DFT results

According to HSE06, Cu16NiFe7Sn8Se32 (space group Cm) has a computed E_g of 1.01 eV.

At the r2SCAN level, Hf4ZrC4 (space group No. 87) shows a modulus of rigidity (G) of 153 GPa and a Young's modulus (Y) of 366 GPa.

At the the study of adsorption in HSE06 (starting from r2SCAN's structures) level, ScTi2N3(010) (space group No. 71) shows a HSE06 ΔE_ads(Cl) of -1.878 eV.

At the rev-vdW-DF2 level, InGeTe3 (space group No. 162) shows a theoretical density of 5.93 g cm⁻³ and an energy relative to the most stable decomposition products of 12 meV per atom.

According to the study of a defect (r2SCAN, against HSE06's band edges), a Cl(i) center in InGa2AlO6 (space group No. 15) has a ΔE_f of the defect at midgap under optimal growth conditions for its formation of 5.36 eV and an interstitial E_f at E_F = E_g/2 (elemental chemical potential) of 4.16 eV.

According to r2SCAN, a V(Ga)^0 center in ZnGaPS (space group No. 156) has a vacancy-induced change in total magnetic moment of 1.65 Bohr magnetons.

According to r2SCAN+rVV10, BaTl8 (space group No. 139) has a formation enthalpy of -0.11 eV atom⁻¹.

At the r2SCAN+rVV10 level, Hf4GaC2 (space group No. 63) shows a theoretical density of 12.29 g cm⁻³, an energy relative to the most stable decomposition products of 35 meV per atom, an E_coh of 7.31 eV atom⁻¹ and a density of states at the Fermi level of 0.41 per eV per atom.